Q: What does transition-state theory on PBEsol with r2SCAN+rVV10's prefactor give for a single tungsten adatom on Al(111) whose surface layer is a quarter Ru (remark: not checked against measurements; a lower route may have been missed; a lower site may have been missed; the adatom is metastable, as it's lower once it enters or rearranges the surface; the adatom is partly embedded, or the surface buckles under it; probably depends on the cell's size; functionals disagree on its spin; the added element's arrangement is assumed; the prefactor is assumed, and may be tenfold off; only a scale, as the barrier is under 3 kT)?
A: The single-path rate of place exchange between adatom and surface atom at 25 °C is 1e+12 s⁻¹, the single-path rate of place exchange between adatom and surface atom at 100 °C is 1.4e+12 s⁻¹, the single-path rate of place exchange between adatom and surface atom at 250 °C is 2.1e+12 s⁻¹ and the single-path rate of place exchange between adatom and surface atom at 400 °C is 2.7e+12 s⁻¹.

Q: What does transition-state theory on r2SCAN+rVV10 with PBEsol's prefactor give for an isolated Co adatom on one pseudomorphic Co layer grown on Ru(0001) (remark: not checked against measurements; the search for paths was incomplete; it's partly embedded in the top layer; the program warned about an electronic state; the added element's arrangement is assumed; the prefactor is assumed, and may be tenfold off)?
A: The single-path rate of place exchange between adatom and surface atom at 25 °C is 25 s⁻¹, the single-path rate of place exchange between adatom and surface atom at 100 °C is 4600 s⁻¹, the single-path rate of place exchange between adatom and surface atom at 250 °C is 1.7e+06 s⁻¹ and the single-path rate of place exchange between adatom and surface atom at 400 °C is 4.7e+07 s⁻¹.

Task: estimate the transition-state theory on PBEsol with r2SCAN+rVV10's prefactor result for an individual Fe atom on the (100) surface of Pt (remark: the same calculation in r2SCAN+rVV10 missed its lab check on barriers; the prefactor is assumed, and may be tenfold off).
Answer: single-path rate of place exchange between adatom and surface atom at 25 °C 5.0 s⁻¹, single-path rate of place exchange between adatom and surface atom at 100 °C 1300 s⁻¹, single-path rate of place exchange between adatom and surface atom at 250 °C 690000 s⁻¹ and single-path rate of place exchange between adatom and surface atom at 400 °C 2.3e+07 s⁻¹

Task: estimate the transition-state theory on r2SCAN+rVV10 result for an isolated Ti adatom on Cu(100) under 3% biaxial tensile strain (remark: not checked against measurements; the prefactor is assumed, and may be tenfold off).
Answer: single-path rate of place exchange between adatom and surface atom at 25 °C 5300 s⁻¹, single-path rate of place exchange between adatom and surface atom at 100 °C 310000 s⁻¹, single-path rate of place exchange between adatom and surface atom at 250 °C 3.3e+07 s⁻¹ and single-path rate of place exchange between adatom and surface atom at 400 °C 4.3e+08 s⁻¹

Q: What does transition-state theory on PBEsol with r2SCAN+rVV10's prefactor give for an individual Al atom on the (100) surface of W (remark: the same calculation in r2SCAN+rVV10 missed its lab check on barriers; the prefactor is assumed, and may be tenfold off)?
A: The single-path rate of place exchange between adatom and surface atom at 25 °C is 2e-19 s⁻¹, the single-path rate of place exchange between adatom and surface atom at 100 °C is 4.6e-13 s⁻¹, the single-path rate of place exchange between adatom and surface atom at 250 °C is 8.1e-06 s⁻¹ and the single-path rate of place exchange between adatom and surface atom at 400 °C is 0.084 s⁻¹.

Task: estimate the transition-state theory on PBEsol result for an individual In atom on the (110) surface of Rh (remark: the same calculation in r2SCAN+rVV10 missed its lab check on barriers; the prefactor is assumed, and may be tenfold off).
Answer: single-path rate of place exchange between adatom and surface atom at 25 °C 0.00073 s⁻¹, single-path rate of place exchange between adatom and surface atom at 100 °C 0.89 s⁻¹, single-path rate of place exchange between adatom and surface atom at 250 °C 3000 s⁻¹ and single-path rate of place exchange between adatom and surface atom at 400 °C 270000 s⁻¹

Q: What does transition-state theory on r2SCAN+rVV10 with RPBE's prefactor give for a single Co adatom on Co(0001) with Sb in a quarter of its top layer (remark: not checked against measurements; the adatom is metastable, as it's lower once it enters or rearranges the surface; the program warned about an electronic state; the added element's arrangement is assumed; the prefactor is assumed, and may be tenfold off)?
A: The single-path rate of place exchange between adatom and surface atom at 25 °C is 0.011 s⁻¹, the single-path rate of place exchange between adatom and surface atom at 100 °C is 8.3 s⁻¹, the single-path rate of place exchange between adatom and surface atom at 250 °C is 16000 s⁻¹ and the single-path rate of place exchange between adatom and surface atom at 400 °C is 1e+06 s⁻¹.

Q: What does transition-state theory on PBEsol with r2SCAN+rVV10's prefactor give for an individual Cr atom on the (100) surface of Au (remark: the same calculation in r2SCAN+rVV10 missed its lab check on barriers; the prefactor is assumed, and may be tenfold off)?
A: The single-path rate of place exchange between adatom and surface atom at 25 °C is 1.4e+07 s⁻¹, the single-path rate of place exchange between adatom and surface atom at 100 °C is 1.8e+08 s⁻¹, the single-path rate of place exchange between adatom and surface atom at 250 °C is 3.2e+09 s⁻¹ and the single-path rate of place exchange between adatom and surface atom at 400 °C is 1.6e+10 s⁻¹.

Q: What does transition-state theory on r2SCAN+rVV10 give for a single V adatom on Ir(100) (remark: this method missed its lab check on barriers; the prefactor is assumed, and may be tenfold off)?
A: The single-path rate of place exchange between adatom and surface atom at 25 °C is 6.8e-09 s⁻¹, the single-path rate of place exchange between adatom and surface atom at 100 °C is 0.00011 s⁻¹, the single-path rate of place exchange between adatom and surface atom at 250 °C is 6.7 s⁻¹ and the single-path rate of place exchange between adatom and surface atom at 400 °C is 3100 s⁻¹.

Q: What does transition-state theory on RPBE with r2SCAN+rVV10's prefactor give for a single ruthenium adatom on Ta(110) whose surface layer is a quarter Pb (remark: not checked against measurements; the added element's arrangement is assumed; the prefactor is assumed, and may be tenfold off)?
A: The single-path rate of place exchange between adatom and surface atom at 25 °C is 2.7 s⁻¹, the single-path rate of place exchange between adatom and surface atom at 100 °C is 680 s⁻¹, the single-path rate of place exchange between adatom and surface atom at 250 °C is 380000 s⁻¹ and the single-path rate of place exchange between adatom and surface atom at 400 °C is 1.3e+07 s⁻¹.

Q: What does transition-state theory on RPBE with PBEsol's prefactor give for a single Sb adatom on Pd(100) (remark: the same calculation in r2SCAN+rVV10 missed its lab check on barriers; the program warned about an electronic state; the slab's magnetism may be an artefact; the prefactor is assumed, and may be tenfold off)?
A: The single-path rate of place exchange between adatom and surface atom at 25 °C is 0.046 s⁻¹, the single-path rate of place exchange between adatom and surface atom at 100 °C is 28 s⁻¹, the single-path rate of place exchange between adatom and surface atom at 250 °C is 41000 s⁻¹ and the single-path rate of place exchange between adatom and surface atom at 400 °C is 2.3e+06 s⁻¹.

Task: estimate the transition-state theory on PBEsol result for a single cobalt adatom on Mo(110) whose surface layer is a quarter Cr (remark: not checked against measurements; the program warned about an electronic state; functionals disagree on its spin; the added element's arrangement is assumed; the prefactor is assumed, and may be tenfold off).
Answer: single-path rate of place exchange between adatom and surface atom at 25 °C 5.1e-07 s⁻¹, single-path rate of place exchange between adatom and surface atom at 100 °C 0.0029 s⁻¹, single-path rate of place exchange between adatom and surface atom at 250 °C 53 s⁻¹ and single-path rate of place exchange between adatom and surface atom at 400 °C 12000 s⁻¹